| crystal | space group | system | theory | remark | top optical phonon [cm⁻¹] | experiment |
|---|---|---|---|---|---|---|
| Ti3Co2Ir3 | No. 189 | -3.6% uniaxial strain parallel to [0001] | HSE | without LO-TO splitting | 288 | - |
| Se2S | No. 5 | biaxially strained by +1% in the (010) plane, cell otherwise fixed | r2SCAN+D3(BJ) | doubtful: it relaxed to a cell whose proportions differ from the given one's by over 8%; without LO-TO splitting | 334 | - |
| Ta3In | No. 123 | biaxially strained by +2.4% in the (100) plane, cell otherwise fixed | HISS+SOC | without LO-TO splitting | 179 | - |
| Cd4LaY | F-43m | on the lattice of Mg4LaY | HSE | without LO-TO splitting | 148 | - |
| Ti2N | No. 164 | at the lattice parameters of Hf2N | HSE | without LO-TO splitting | 439 | - |
| In2Al3As3P2 | No. 44 | - | r²SCAN | without LO-TO splitting | 419 | - |
| InGa5BAs7 | No. 160 | ε = +3% along [0001], all other strain components zero | r²SCAN | without LO-TO splitting | 595 | - |
| rutile-type RuO2 | - | biaxially strained by +3% in the (110) plane | r²SCAN | without LO-TO splitting | 693 | unstrained RuO2 (rutile, P42/mnm): highest zone-centre phonon 716 cm⁻¹ (single crystal, B2g, highest of Raman-active modes only, Raman scattering) |
| K2CdSiS4 | No. 5 | - | r²SCAN | without LO-TO splitting | 507 | - |
| N2S3O2 | C2/c | at 6 GPa | r2SCAN+D3(BJ) | without LO-TO splitting | 1206 | - |
| AlIn3O6 | No. 146 | - | GGA-PBEsol | without LO-TO splitting | 627 | - |
| ZrTiNiSi3 | Amm2 | - | GGA-PBEsol | without LO-TO splitting | 411 | - |
| CaAgSb | P63mc | - | PET-OMAD-S (machine-learned potential) | without LO-TO splitting | 213 | - |
| KHg2InSe4 | No. 23 | - | HSE | without LO-TO splitting | 245 | - |
| Cd2HgS3 | No. 36 | - | GGA-PBEsol | without LO-TO splitting | 295 | - |
| PdSeO4 | No. 15 | - | GGA-PBEsol | without LO-TO splitting | 803 | - |
| Ba4SiGeO8 | Pmn21 | at 8 GPa | r²SCAN | without LO-TO splitting | 950 | - |
| RbLiZrF6 | No. 149 | at the lattice parameters of CsLiZrF6 | GGA-PBEsol | without LO-TO splitting | 559 | - |
| KNa2BiBr6 | No. 146 | biaxially strained by +1.6% in the (0001) plane | HISS | without LO-TO splitting | 165 | - |
| BaSrS2O8 | No. 148 | - | MACE-MPA-0+D3(BJ) (machine-learned potential) | without LO-TO splitting | 1080 | - |
| InGaTe3 | No. 36 | - | HSE06+D3(BJ) | without LO-TO splitting | 243 | - |
| HfNb3C2N2 | No. 156 | - | GGA-PBEsol | without LO-TO splitting | 609 | - |
| MgCd2Zn2O5 | No. 160 | - | GGA-PBEsol | without LO-TO splitting | 603 | - |
| SrInClBr2 | P21/m | +2.4% biaxial strain in the (001) plane, other dimensions held | GGA-PBEsol | without LO-TO splitting | 175 | - |
| Rb2AuH5 | No. 107 | - | HSE | without LO-TO splitting | 2093 | - |
| NaMgAt3 | No. 194 | 3 GPa | GGA-PBEsol | without LO-TO splitting | 302 | - |
| PbSc2GeO6 | No. 146 | at the lattice parameters of PbSc2SnO6 | r²SCAN | without LO-TO splitting | 635 | - |
| β-HfMo2O8 | - | ε = +3% along [100], all other strain components zero | PET-OMat-S (machine-learned potential) | without LO-TO splitting | 943 | - |
| NaTlS5 | No. 8 | - | r²SCAN | without LO-TO splitting | 488 | - |
| Be3ZnS2Se2 | R3m | -1.5% biaxial strain in the (0001) plane | r²SCAN | without LO-TO splitting | 619 | - |
| K3ZnF6 | No. 2 | biaxially strained by +3% in the (001) plane | PET-MAD-S 1.6 (machine-learned potential) | without LO-TO splitting | 476 | - |
| Pd3AgCu2 | P-3m1 | +2.4% shear strain between [11-20] and [0001] | EAM (force field) | without LO-TO splitting | 235 | - |